Simulation summary

formula & space group & method & calculated direct band gap [eV] \\
\hline
AgGaSeTe & Cc & HLE17 & 0.947 \\